First-principles data

At the r²SCAN level, a Mg$_\text{Ir}$ center in IrAl (Pm-3m) shows a Bader charge of Mg of 1.60 e, a magnetic moment of Mg of 0 μB, a relaxation volume of 3.8 Å³, a shortest Mg-Al distance of 2.64 Å and a shortest Mg-Ir distance of 2.97 Å. At the r²SCAN level, Mg migration by the interstitial mechanism in Ti3SiC2 (P63/mmc) shows a Bader charge of Mg (at the transition state) of 1.46 e, a magnetic moment of Mg (at the transition state) of 0 μB, a relaxation volume (at the transition state) of 16.2 Å³, a shortest Mg-Si distance (at the transition state) of 2.47 Å, a shortest Mg-Ti distance (at the transition state) of 2.57 Å and a shortest Mg-C distance (at the transition state) of 3.19 Å. According to r²SCAN, the Mg$_\text{Zn}$–Ag$_\text{Zn}$ center in B4 ZnO (charge -1, atom: Mg with 4 O at 1.91 to 1.96 Å, part of the defect) has a Bader charge of Mg (ground state) of 1.66 e. According to r²SCAN, an extra Mg atom in borosilicate glass with four B to 15 Si (charge +2, mean over cells) (remark: the glass is a bond-switching model) has a Bader charge of Mg (at the start of migration) of 1.79 e, a net spin moment (at the start of migration) of 0.0 μB, a distance from Mg to its nearest atom (at the start of migration) of 2.02 Å and a strain energy of the glass (at the start of migration) of 1.94 eV.